Calculated properties

| crystal | space group | case | functional | mean distance to the nearest neighbour [Å] | distance between the film's outermost nuclei [Å] | shortest distance between two atoms [Å] |
|---|---|---|---|---|---|---|
| TiMoC₂ | No. 166 | (101̄0) slab, 3.5 Å thick layer | r2SCAN meta-GGA | 2.033 | 2.449 | 1.997 |